First-principles data

amorphous In-Zn-O with In:Zn = 1:3, Zn atom (bonded to 3 O; to 4 O without the defect; 2.85 Å from the defect) at an O vacancy holding one H (charge +1; as H on metal; the missing O was bonded to 1 In and 3 Zn; nearest metals Zn at 2.0 Å, Zn at 2.1 Å, In at 2.4 Å, Zn at 2.8 Å and Zn at 3.4 Å) by HSE06 on r2SCAN geometries (remark: such values missed their lab check; a learned potential made the glass) → ⁶⁷Zn quadrupolar coupling constant C_Q 53.4 MHz
amorphous In-Zn-O with In:Zn = 1:1, Zn atom (bonded to 4 O; 3.36 Å from the defect) at an O vacancy holding two H (charge +2; as one H on metal and a hydroxyl; the missing O was bonded to 3 In; nearest metals In at 1.9 Å, In at 2.3 Å, In at 2.7 Å, Zn at 3.3 Å and Zn at 3.4 Å) by r2SCAN meta-GGA (remark: such values missed their lab check; a learned potential made the glass; includes a lasting rearrangement of the glass) → ⁶⁷Zn quadrupolar coupling constant C_Q 22.5 MHz, EFG asymmetry parameter η 0.65
amorphous Ga-Zn-O with Ga:Zn = 1:5, Zn atom (bonded to 4 O; 3.69 Å from the defect) at an O vacancy (charge 0; the missing O was bonded to 1 Ga and 3 Zn; nearest metals Ga at 1.4 Å, Zn at 1.7 Å, Zn at 2.0 Å, Zn at 2.3 Å and Zn at 3.4 Å) by r2SCAN meta-GGA (remark: such values missed their lab check; a learned potential made the glass) → ⁶⁷Zn quadrupolar coupling constant C_Q 21.6 MHz, EFG asymmetry parameter η 0.38
amorphous In-Zn-O with In:Zn = 1:5, Zn atom (bonded to 4 O at 1.91 to 2.03 Å) (the highest in coupling of 3 such), undefected host, quenched structure no. 4 by r2SCAN with semicore states (remark: such values missed their lab check; a learned potential made the glass) → ⁶⁷Zn quadrupolar coupling constant C_Q 25.9 MHz
amorphous In-Zn-O with In:Zn = 1:2, Zn atom (bonded to 5 O; 2.62 Å from the defect) at interstitial H (charge +1; as a hydroxyl; nearest metals Zn at 2.5 Å, In at 2.6 Å, Zn at 2.6 Å, Zn at 2.6 Å and In at 3.0 Å) by LAK on r2SCAN geometries (remark: such values missed their lab check; a learned potential made the glass; includes a lasting rearrangement of the glass) → ⁶⁷Zn quadrupolar coupling constant C_Q 16.8 MHz
amorphous mixed oxide of indium, gallium and zinc in the atomic proportions 2:1:3, Zn atom (neighbours O at 1.81, 1.86 and 2.01 Å; nearest metal In at 2.82 Å; 2.73 Å from the defect) at an O vacancy (charge +2; the missing O was bonded to 1 Ga and 2 Zn; nearest metals Zn at 2.0 Å, Ga at 2.4 Å, Zn at 2.7 Å, Zn at 2.8 Å and Ga at 3.3 Å) by HSE06 on r2SCAN geometries (remark: such values missed their lab check; a learned potential made the glass; includes a lasting rearrangement of the glass; the sign means little, as η is near 1) → ⁶⁷Zn quadrupolar coupling constant C_Q -49.1 MHz, EFG asymmetry parameter η 0.97
amorphous Ga-Zn-O with Ga:Zn = 1:2, Zn atom (bonded to 4 O; 3.76 Å from the defect) at an O vacancy (charge 0; the missing O was bonded to 1 Ga and 2 Zn; nearest metals Ga at 1.5 Å, Zn at 1.5 Å, Zn at 1.9 Å, Ga at 3.0 Å and Zn at 3.3 Å) by HSE06 on r2SCAN geometries (remark: such values missed their lab check; a learned potential made the glass) → ⁶⁷Zn quadrupolar coupling constant C_Q 14.4 MHz
amorphous Ga-Zn-O with Ga:Zn = 1:1, Zn atom (bonded to 4 O; 3.51 Å from the defect) at an O vacancy with one H 2.8 Å away (charge -1; as H on metal; the missing O was bonded to 2 Ga and 1 Zn; the metals nearest to the vacant site are Ga at 1.5 Å, Zn at 1.9 Å, Ga at 2.1 Å, Zn at 3.3 Å and Ga at 3.4 Å) by HSE06 on r2SCAN geometries (remark: such values missed their lab check; a learned potential made the glass; metals trap two of the electrons) → ⁶⁷Zn quadrupolar coupling constant C_Q -24.3 MHz
amorphous mixed oxide of indium, gallium and zinc in the atomic proportions 1:3:6, Zn atom (bonded to 4 O; 2.27 Å from the defect) at interstitial H (charge -1; as a hydroxyl; nearest metals Zn at 2.3 Å, Zn at 2.4 Å, Ga at 2.6 Å, Zn at 2.6 Å and In at 3.0 Å) by HSE06 on r2SCAN geometries (remark: such values missed their lab check; a learned potential made the glass; metals trap two of the electrons, and in HSE06 such forms are almost never as stable as charge +1; includes a lasting rearrangement of the glass) → ⁶⁷Zn quadrupolar coupling constant C_Q -28.3 MHz
InGaZnO₄ (amorphous, quench rate = 3 K/ps), Zn atom (bonded to 4 O; 3.12 Å from the defect) at interstitial H (charge +1; as a hydroxyl; nearest metals Ga at 2.4 Å, Zn at 2.5 Å, In at 2.6 Å, In at 3.1 Å and Zn at 3.1 Å) by HSE06 on r2SCAN geometries (remark: such values missed their lab check; a learned potential made the glass) → ⁶⁷Zn quadrupolar coupling constant C_Q 26.7 MHz
amorphous In-Zn-O with In:Zn = 5:1, Zn atom (bonded to 4 O; 3.81 Å from the defect) at an O vacancy (charge +2; the missing O was bonded to 4 In; nearest metals In at 2.4 Å, In at 2.4 Å, In at 2.5 Å, In at 2.6 Å and Zn at 3.7 Å) by HSE06 on r2SCAN geometries (remark: such values missed their lab check; a learned potential made the glass) → ⁶⁷Zn quadrupolar coupling constant C_Q 20.5 MHz
amorphous In-Ga-Zn oxide (In:Ga:Zn = 1:1:4), Zn atom (bonded to 5 O; to 4 O without the defect; 2.66 Å from the defect) at interstitial H (charge -1; as a hydroxyl; nearest metals Zn at 2.3 Å, Zn at 2.7 Å, Zn at 2.7 Å, Ga at 2.8 Å and In at 2.8 Å) by LAK on r2SCAN geometries (remark: such values missed their lab check; a learned potential made the glass; metals trap two of the electrons, and in HSE06 such forms are almost never as stable as charge +1; includes a lasting rearrangement of the glass; the sign means little, as η is near 1) → ⁶⁷Zn quadrupolar coupling constant C_Q -9.9 MHz
amorphous mixed oxide of indium, gallium and zinc in the atomic proportions 5:1:6, Zn atom (bonded to 4 O; to 5 O without the defect; 2.58 Å from the defect) at interstitial H (charge -1; as a hydroxyl; nearest metals Ga at 2.4 Å, In at 2.5 Å, Ga at 2.5 Å, Zn at 2.6 Å and Zn at 2.6 Å) by LAK on r2SCAN geometries (remark: such values missed their lab check; a learned potential made the glass; it may ionize in a larger cell; metals trap two of the electrons, and in HSE06 such forms are almost never as stable as charge +1; includes a lasting rearrangement of the glass) → ⁶⁷Zn quadrupolar coupling constant C_Q 14.2 MHz